Calculated properties

With PBE+D3(BJ), we obtain for W3PtS8 (P-6m2) a N(E) within ~0.4 eV of EF of 0.247 states/eV per atom.
Calculations on SbB5P6 (Amm2) with PBE+D2 yield a N(E) within ~0.4 eV of EF of 0.283 states/eV per atom.
With optB88-vdW, we obtain for V3PdHg8 (P4/mmm) (remark: doubtful: the average over energy may be far from the value at the Fermi level itself, and can even change the other way) a N(E) within ~0.4 eV of EF of 0.716 states/eV per atom.
Calculations on FeCo3O8 (R-3) with DFT-PBE yield a N(E) within ~0.4 eV of EF of 0.666 states/eV per atom, a DOS spin polarization near EF of 10.07 % and a largest local magnetic moment (spin contribution) of 1.243 μB.